First-principles data

compound  space group  case  experiment  method  result
BaAgF5  P-1  -  -  HISS  computed gap between filled and empty levels 4.588 eV
AgAlS2  P3m1  Co substituting for Ag, 11.1% Co  undoped AgAlS2 (chalcopyrite, I-42d): band gap = 3.13 eV  MVS  computed widest gap near the Fermi level 0.924 eV; computed gap between filled and empty levels 0.924 eV